YCaTeSe [R3m, #160] / r2SCAN+rVV10 / DOS at the Fermi level 0.40 per eV per atom
YMg6Ag6 [Immm] / DFT-r2SCAN / lightness (L*) 89 / color coordinate a* 1 / CIELAB b* 10 / C*_ab 11
Sc5PS5 [C2/m] / DFT-r2SCAN / formation energy from the elements -2.13 eV atom⁻¹
TiFr3Te3 [C2/m, #12] / r2SCAN+rVV10 / mean Fr Bader volume 46.3 Å^3 / mean Ti Bader volume 13.8 Å^3 / mean Te Bader volume 57.0 Å^3
Rh2Mg2Ge [Immm, #71] / DFT-r2SCAN / bare intraband plasma frequency ħω_p 5.84 eV / minimum principal-axis bare plasma energy ħω_p,min 4.54 eV / lowest plasmon excitation energy 17.07 eV / localised surface plasmon Q factor (−ε_1/ε_2) for 633 nm light 0.19 / fraction of incident sunlight absorbed by an opaque specimen 42 % / visible transmittance T_vis at a film thickness of 10 nm 40 %
BaPb2(CO3)2F2 [R-3m] / r2SCAN+rVV10 / electric field gradient V_zz at F 5.58 ×10²¹ V/m² / EFG asymmetry parameter η at the F site 0.00
InPt4Nd [F-43m, #216] / DFT-r2SCAN (remark: 4f levels left out) / calculated electronic band gap E_g with SOC included 0.00 eV
Ba2ScTiS6 [R-3m] / DFT-r2SCAN / Drude plasma frequency 1.80 eV / root mean square (RMS) electron velocity on the Fermi surface 2.38 ×10⁵ m/s / ρλ 37.4 ×10⁻¹⁶ Ω m² / ω_p,min 1.33 eV / highest plasma frequency ω_p in any direction 2.00 eV / product of resistivity and electron mean free path along the most favourable axis 30.8 ×10⁻¹⁶ Ω m²
SrBi [C2/m] / r2SCAN+rVV10 / unsigned quadrupole coupling constant (QCC) of Bi 1015 MHz / highest Bi NQR frequency 169 MHz
SrLaMo2O8 [I-4] / r2SCAN+U / calculated smallest direct gap 1.21 eV
Zn12Cr [I4/mmm, #139] / DFT-r2SCAN / imaginary dielectric function ε_2 (interband only) at 0.5 eV 103 / imaginary dielectric function ε_2 (interband only) at 0.75 eV 71 / imaginary dielectric function ε_2 (interband only) at 1 eV 62 / imaginary dielectric function ε_2 (interband only) at 1.25 eV 43 / imaginary dielectric function ε_2 (interband only) at 1.5 eV 40 / imaginary dielectric function ε_2 (interband only) at 2 eV 36
InZnHf [P-6m2, #187] / DFT-r2SCAN / electric field gradient V_zz at Hf -30.5 ×10²¹ V/m² / EFG asymmetry parameter η at the Hf site 0.00 / unsigned quadrupole coupling constant (QCC) of Hf 2486 MHz / highest Hf NQR frequency 533 MHz / electric field gradient V_zz at Zn 1.18 ×10²¹ V/m² / EFG asymmetry parameter η at the Zn site 0.00
In3HfMg2 [Cmmm, #65] / DFT-r2SCAN / 450 nm reflectance 63 % / 550 nm reflectance 61 % / 633 nm reflectance 63 % / 650 nm reflectance 63 %
NaLiPdF5 [C2/c] / DFT-r2SCAN / electric field gradient V_zz at Na 1.79 ×10²¹ V/m² / EFG asymmetry parameter η at the Na site 0.06 / unsigned quadrupole coupling constant (QCC) of Na 4.50 MHz / highest Na NQR frequency 2.25 MHz / electric field gradient V_zz at Li 0.06 ×10²¹ V/m² / EFG asymmetry parameter η at the Li site 0.24
FrRbI2 [R-3m] / r2SCAN+rVV10 shifted to the HSE06 gap / ordinary refractive index at 589 nm 1.75 / real part of the refractive index for E ∥ c at 589 nm 1.76
C5H9NO3S [P212121, #19] / r2SCAN+rVV10 / average Bader charge of C 0.69 e / average Bader charge of H 0.18 e / average Bader charge of O -1.25 e / average Bader charge of N -1.30 e / average Bader charge of S -0.02 e